Simulation summary

With r2SCAN+rVV10, we obtain for ordered MgIn0.2Al1.8Te4 (space group I-4) an average volume per atom of 32.5 Å3/atom.